Calculated properties

1. carbon (Fd-3m), I_C defect, charge +1: HSE06 (remark: from a small supercell, whose images affect the defect strongly; the force constants are rough) on-site force constant of I along the softest direction 43.0 eV/Å², on-site force constant of I along the intermediate principal axis 56.4 eV/Å², on-site spring constant k_max of iodine in the direction of greatest stiffness 56.4 eV/Å²